DFT results

crystal & system & functional & remark & Cl 2p3/2 core-level shift (CLS) from the line of Cl bound to Zr in gas-phase ZrCl4 [eV] \\
\hline
clean (-111)-oriented monoclinic HfO2 surface & Cl atom (bonded to 2 Hf of the surface) of the adsorbed product of the step ZrCl4 → ZrCl3* + Cl*, surface concentration Γ = 0.76 nm⁻² & PBEsol ΔSCF on r2SCAN+rVV10 geometries & not checked against measurements; the product may have lower forms & -2.54 \\